HSE06 on r2SCAN geometries run on amorphous form of InGaZnO4, O atom (of a hydroxyl; neighbours Zn at 1.99 Å (which has 4 O), Zn at 2.04 Å (6 O), In at 2.15 Å (6 O); H at 1.007 Å; 1.01 Å from the defect) at interstitial H (charge +1; as a hydroxyl; nearest metals Zn at 2.3 Å, Zn at 2.3 Å, Zn at 2.6 Å, Zn at 2.6 Å and In at 2.8 Å) (remark: such values missed their lab check; a learned potential made the glass) finished: oxygen-17 quadrupolar coupling C_Q = -4.35 MHz, asymmetry ηQ of the quadrupole coupling tensor = 0.29